Calculated properties

According to r2SCAN+rVV10, a free-standing (112) film of 8 cation layers cut from tetragonal (P42/nmc) ZrO2 (indexed on a 3.6 × 3.6 × 5.2 Å cell, with 3 HCl taken up on each face per 37 Å² cell) (remark: not checked against measurements; it may have no barrier to the lower form; only metastable) has a tensile (+) or compressive (−) surface stress along the cell's 5.08 Å axis of -2.27 N/m, a surface stress perpendicular to the 5.08 Å cell edge (tensile positive) of -0.25 N/m and an abs. shear surface stress (along the 5.08 Å cell axis) of 0.38 N/m.